formula	space group	case	theory	result
Ba2MgGa4Al3	C222	In substituting for Ga (site 3 of 3), 1 in 12	r2SCAN meta-GGA	a 6.492 Å; lattice parameter b 6.532 Å; unit-cell parameter c 11.19 Å; avg. dopant–NN distance (5 neighbors) 2.847 Å; volumetric strain based on volume per atom 1.518 %
Al5Mo	P6322	In_{Mo} center, substitution level 1/8	r2SCAN meta-GGA	a 4.889 Å; unit-cell parameter c 8.943 Å; avg. dopant–NN distance (12 neighbors) 2.901 Å; volumetric strain based on volume per atom 1.948 %